In the lab, unstrained BN (hexagonal, P63/mmc) shows a band gap of 5.96 eV (indirect). We ran GW (G0W0 from PBE) on w-boron nitride (space group P63mc) (-1.6% uniaxial strain along [11-20]) and found that its calculated electronic band gap is 6.62 eV.

When InAl2BN4 (space group Pm) is calculated with PBE0, the calculated electronic band gap is 3.90 eV.

We ran HSE06+D3(BJ) on ordered Cd0.6Hg0.4S0.6Se0.4 (space group R3m) and found that its calculated electronic band gap is 0.62 eV.

When CdSe (P63mc) is measured, the band gap is 1.7 eV (300 K). When wurtzite cadmium(II) selenide (space group P63mc) is calculated with HSE06@PBE, the calculated electronic band gap is 1.46 eV.